DFT results

Formula & Space group & Theory & Remark & B$_{0}$ [GPa] \\
\hline
Mg8Si3Ge & Pm-3m & DFT-PBEsol & - & 56 \\
orthorhombic VNi$_{3}$RuSi$_{3}$ & #24 & PET-OMat-S (machine-learned potential) & - & 192 \\
tetragonal TaMo$_{2}$ & #123 & DFT-PBEsol & - & 259 \\
LaZnGa3 & P21/m & DFT-PBEsol & - & 75 \\
orthorhombic CoNi$_{3}$Al$_{3}$ & #44 & EAM (force field) & doubtful: it relaxed to a cell whose proportions differ from the given one's by over 8% & 76 \\
orthorhombic YAgTiS$_{4}$ & #74 & PET-OMat-S (machine-learned potential) & - & 62 \\
Be2Ge2PSb2As & P1 & DFT-r2SCAN & - & 70 \\
trigonal Pt$_{3}$Pd$_{2}$Zn$_{4}$ & #164 & PET-MAD-S 1.6 (machine-learned potential) & - & 158 \\
tetragonal ordered PtCoSi$_{0.5}$Ge$_{0.5}$ & #99 & SevenNet-l3i5 (machine-learned potential) & - & 204 \\
trigonal Ca$_{2}$Pd$_{4}$InSn & #164 & DFT-PBEsol & - & 79 \\
rhombohedral Mn$_{3}$NiSe$_{6}$ & #148 & MACE-MPA-0 (machine-learned potential) & - & 44 \\
trigonal SrCaNi$_{3}$ & #156 & DFT-PBEsol & - & 42 \\
tetragonal SrGeN$_{2}$ & #122 & PET-OMat-S (machine-learned potential) & - & 103 \\
Sc5AlN6 & Cmmm & PET-OMAD-S (machine-learned potential) & - & 205 \\
rhombohedral Ti$_{7}$Ni$_{6}$ & #166 & DFT-PBEsol & - & 169 \\
monoclinic La$_{2}$SiBr$_{2}$ & #12 & rev-vdW-DF2 & - & 25 \\